DFT results

tetragonal Cr₂N₂TiW [P4mm] by HSE06 => density of states within about 0.2 eV of the Fermi level 0.332 states/eV per atom
CoCuAl2 [Fm-3m], (110) surface, 6.1 Å film by HSE06 => computed band gap 0.0 eV
orthorhombic As₃Ga₅InP₃ [Pmm2] by r2SCAN => computed widest gap near the Fermi level 1.293 eV, computed gap between filled and empty levels 1.293 eV
tetragonal AgCu₂Mg [I4̄m2] by PBEsol => density of states within about 0.2 eV of the Fermi level 0.300 states/eV per atom, mean Fermi velocity 11.21 10⁵ m/s, shear modulus (Hill average) 30.99 GPa, Young's modulus (Hill average) 84.80 GPa, elastic constant C11 120.0 GPa, elastic constant C12 106.7 GPa
tetragonal Al₁₀CoCuW₄ [P4/mmm], molybdenum incorporated on the tungsten sublattice (next to 8 Al and 4 Co), x_Mo = 12.5% by r2SCAN => lattice constant a 3.759 Å, lattice constant c 16.38 Å, mean distance from the doped site to its 12 nearest neighbours 2.697 Å, change in volume per atom 0.072 %
SrZn, film, in (001) orientation,, approximately 12 Å thick, with Si on the outermost Zn sites by PBEsol => mean distance to the nearest neighbour 2.851 Å, height between the outermost atoms 9.659 Å
(1 0 1)-oriented tetragonal BaFMgP surface [P4/nmm], slab thickness = 7.8 Å by HISS+SOC => computed smallest direct gap 2.484 eV
rhombohedral Ag₂Cu₅Ni [R3m], cadmium incorporated on the silver sublattice (next to 6 Ag and 6 Cu), x_Cd = 12.5% by PBEsol => density of states within about 0.4 eV of the Fermi level 0.479 states/eV per atom
trigonal AsB₃In₃P₅ [P3m1], silicon incorporated on the boron sublattice (next to 3 As and 1 P), sublattice concentration 1/9 by r²SCAN+SOC => density of states within about 0.4 eV of the Fermi level 0.093 states/eV per atom
(1 0 0)-oriented tetragonal NiSi₃Sr surface [I4mm], slab thickness = 10.4 Å by PBEsol => computed band gap 0.0 eV
TiV [P4/nmm], (001) surface, 19.3 Å film by r²SCAN+D3(BJ) => surface energy 2.0 J/m²
(1 0 0)-oriented monoclinic AgAlCu surface [P2₁/m], slab thickness = 8.2 Å by PBEsol => surface energy 1.3 J/m²
scheelite-type MoO₄Sr, cobalt incorporated on the molybdenum sublattice, x_Co = 25% by LDA => computed widest gap near the Fermi level 1.300 eV, computed gap between filled and empty levels 0.000 eV
(1 0 1)-oriented tetragonal Ge surface [P4₂/mnm], H-terminated 9.7 Å slab by TASK => ionization energy 5.2 eV
rhombohedral BMg₂Ni₃ [R3̄m], neutral boron on the nickel site, 24 atoms/cell by AM05 => density of states within about 0.4 eV of the Fermi level 0.416 states/eV per atom
cubic FeGa₆Y₂ [Fm3̄m] by HSE06 => density of states within about 0.2 eV of the Fermi level 0.250 states/eV per atom, spin polarisation near the Fermi level -8.24 %, largest spin moment on one atom 2.720 μB